First-principles data

Y3Ni2Cu4 [C2/m] / r2SCAN / hyperbolic spectral bandwidth Δ(ħω) 0.00 eV / mean imaginary dielectric constant ε₂ due to interband transitions at wavelengths of 800 to 2500 nm 39
ScTi3Zn4 [#123] / r2SCAN / d ln M/d ln V 1.57 / bulk modulus 103 GPa
BaIrV2O8 [#147], 193Ir Mössbauer spectroscopy / r2SCAN / iridium isomer shift referenced to metallic iridium -0.86 mm/s
SrLa2Se3 [#164] / r²SCAN+rVV10 / electric field gradient V_zz at Sr -0.39 ×10²¹ V/m² / asymmetry parameter of the electric field gradient at Sr 0.00 / absolute value of the nuclear quadrupole coupling constant of strontium 2.89 MHz / highest NQR transition frequency for Sr 0.482 MHz / electric field gradient V_zz at La 0.22 ×10²¹ V/m² / asymmetry parameter of the electric field gradient at La 0.00
C10H16B2Cl6P2 [Cmc21] / r²SCAN+rVV10 / energy separation between the two highest valence bands 0.00 eV
C8H2O4Cl4 [P21/c] / r²SCAN+rVV10 / a-axis hole mass m_h,a 1.9 mₑ
SrCa5Sb4 [C2/m] / r²SCAN+rVV10 / bulk modulus divided by modulus of rigidity 2.04 / longitudinal wave velocity 3.71 km s⁻¹ / v_t 2.02 km s⁻¹ / average sound speed v_avg 2.25 km s⁻¹ / Debye characteristic temperature 206 K / κ_ph,min 0.41 W m⁻¹ K⁻¹
CuNiO2 [#12] / r²SCAN+U / bulk modulus B_0 178 GPa
ScAlGe2 [#139] / r2SCAN / absolute value of the nuclear quadrupole coupling constant of aluminum 0.510 MHz / highest NQR transition frequency for Al 0.153 MHz
Ca3In2Ge3O12 garnet / r2SCAN / modulus of rigidity (G) 62.3 GPa / Young's modulus E 161 GPa / Poisson's coefficient ν 0.29 / density ρ 5.04 g/cm3 / bulk modulus 130 GPa / universal anisotropy index (5G_V/G_R + K_V/K_R − 6) 0.05
Dy2Se3 (dysprosium(III) selenide) [#62] / r2SCAN / volume per atom 24.4 Å³/atom
EuAu2 [#74] / r2SCAN (remark: metallic, and in good metals electrons carry most of the heat) / bulk modulus divided by modulus of rigidity 3.30 / longitudinal wave velocity 2.78 km s⁻¹ / v_t 1.29 km s⁻¹ / average sound speed v_avg 1.45 km s⁻¹ / Debye characteristic temperature 151 K / κ_ph,min 0.36 W m⁻¹ K⁻¹
Tl2SrNb2O7 [#12] / r²SCAN+rVV10 / volume per atom 14.9 Å³/atom
MgTi2VO6 [#146] / r²SCAN+U shifted to the HSE06 gap / static refractive index n(0) 2.59 / ε_∞ 6.72 / optical constant n at 589 nm 2.40 / long-wavelength refractive-index anisotropy 0.221 / birefringence value (Δn) at λ = 589 nm 0.589 / direct optical absorption onset E_onset at 1 μm⁻¹ 1.65 eV
C5H7FO4 [#14] / HSE06 / calculated smallest direct gap 6.63 eV / calculated E_gap with SO coupling 6.62 eV
Y2IrCu [#123], 193Ir Mössbauer spectroscopy / r2SCAN / iridium isomer shift referenced to metallic iridium 1.84 mm/s
La2NiRuB2N2 [#115] / r2SCAN (remark: metallic, and in good metals electrons carry most of the heat) / bulk modulus divided by modulus of rigidity 2.39 / longitudinal wave velocity 5.99 km s⁻¹ / v_t 3.10 km s⁻¹ / average sound speed v_avg 3.47 km s⁻¹ / Debye characteristic temperature 435 K / κ_ph,min 1.2 W m⁻¹ K⁻¹
Cs5Cd2Tl11 [#38] / r2SCAN / volume per atom 39.1 Å³/atom
KBaCuBr4 [#11] / r²SCAN+rVV10 / conduction-band effective mass 0.38 mₑ
La4N [#221] / r²SCAN+rVV10 / magnetic moment 0.00 μB/atom
RbLaMgS3 [Cmcm] / r²SCAN+rVV10 / conduction-band effective mass 0.87 mₑ
NaSrScF6 [#163] / r2SCAN / mean Na Bader volume 7.9 Å3 / mean Sr Bader volume 17.9 Å3 / mean Sc Bader volume 8.1 Å3 / mean F Bader volume 17.4 Å3
Ca2MnF6 [P42/mnm] / r²SCAN+U / bulk modulus B_0 79 GPa
La3Ta2N6 [#139] / r2SCAN / plasma energy ħω_p 2.78 eV / Fermi velocity v_F (rms) 5.48 ×10⁵ m/s / bulk resistivity × electron mean free path 38.8 ×10⁻¹⁶ Ω m² / lowest Drude plasma frequency 0.39 eV / Drude plasma energy (maximum over directions) 3.40 eV / resistivity–mean free path product along the best axis 26.3 ×10⁻¹⁶ Ω m²
RbGaGeS4 [#4] / r²SCAN+rVV10 / formation enthalpy -0.93 eV atom⁻¹
Zr4NiPd [#124] / r2SCAN / electric field gradient V_zz at Zr -7.07 ×10²¹ V/m² / asymmetry parameter of the electric field gradient at Zr 0.78 / absolute value of the nuclear quadrupole coupling constant of zirconium 30.1 MHz / highest NQR transition frequency for Zr 8.24 MHz / electric field gradient V_zz at Ni 1.85 ×10²¹ V/m² / asymmetry parameter of the electric field gradient at Ni 0.00
SrPt5As2 [Immm] / r2SCAN / formation enthalpy -0.54 eV atom⁻¹
K3FeO4 [Pnma] / r²SCAN+U / valence band edge splitting ΔE_v between spin channels 1.19 eV / fully spin-polarised energy range at the bottom of the conduction band 1.22 eV
ordered Na0.25Li0.75NH2 [#82] / r2SCAN / energy separation between the two highest valence bands 0.03 eV
LaYRh4In2 [#187] / r2SCAN / mean Bader charge on lanthanum atoms 1.45 e / mean Bader charge on yttrium atoms 1.72 e / mean Bader charge on rhodium atoms -0.95 e / mean Bader charge on indium atoms 0.32 e
Ba3Bi2 [#122] / r²SCAN+rVV10 / bulk modulus divided by modulus of rigidity 1.61 / longitudinal wave velocity 2.67 km s⁻¹ / v_t 1.56 km s⁻¹ / average sound speed v_avg 1.73 km s⁻¹ / Debye characteristic temperature 144 K / κ_ph,min 0.25 W m⁻¹ K⁻¹
La4Ni3Ru [#25] / r2SCAN / electric field gradient V_zz at Ru 2.64 ×10²¹ V/m² / asymmetry parameter of the electric field gradient at Ru 0.41 / absolute value of the nuclear quadrupole coupling constant of ruthenium 29.3 MHz / highest NQR transition frequency for Ru 8.53 MHz